Calculated properties

Crystal  Symmetry  Functional  Bulk modulus B [GPa]  expt.
Y2Ni4GaGe3  P4mm  r2SCAN+rVV10  130  -
LaAu2  P6/mmm  r2SCAN  84  -
CaMnTeO6  P312  r2SCAN+U  116  -
Hf3Ni4As4  Pm  r2SCAN  150  -
LuInO3  P63cm  r2SCAN+rVV10  170  -
ordered CdSe0.8S0.2  Cmc21  r2SCAN+rVV10  56  -
Na3TlFe2O6  C2/m  r2SCAN+U  112  -
Ac2HgS4  I-42d  r2SCAN  43  -
Fe4BeSi2B  I4/mcm  r2SCAN  181  -
Na6LiBa2  P-3m1  r2SCAN+rVV10  9  -
YRu3Si2  P6/mmm  r2SCAN  195  -
K3Ag2  C2/c  r2SCAN  11  -
Pd2AuBi  Fm-3m  r2SCAN+rVV10  142  -
SrYF5  C2/c  r2SCAN+rVV10  88  -
AgCdAlTe3  P-4  r2SCAN+rVV10  47  -
Ag6InSb  Pmm2  PBEsol  102  -
Y4IrCu3  Im-3m  r2SCAN  90  -
La18Mn8GeSb36  C2  r2SCAN  56  -
Cu9Ta16O48  Fmmm  r2SCAN  202  -
SnGe2O6  P42/mnm  r2SCAN  234  -
SnNb2O6  C2/c  r2SCAN  112  -
Gd7Ni2Te2  Imm2  r2SCAN+rVV10  61  -
La2Ni2Cd  P4/mbm  r2SCAN+rVV10  67  -
Pd5In3  Pbam  r2SCAN  143  -
Pt5ZnAl2  Cmmm  r2SCAN+rVV10  233  -
CeNiZn  P-62m  r2SCAN  86  -
GaAs  -  r2SCAN  72  bulk modulus = 75.5 GPa (300 K, adiabatic)
urusovite (CuAlO(AsO4))  -  r2SCAN  73  -
pyrite-type PtBi2  Pa-3  r2SCAN  93  -
Li4Sn3Se8  C2/m  r2SCAN  37  -
IrCuZn  C2/m  r2SCAN  204  -
SrNb2O6  Fm-3m  r2SCAN+rVV10  209  -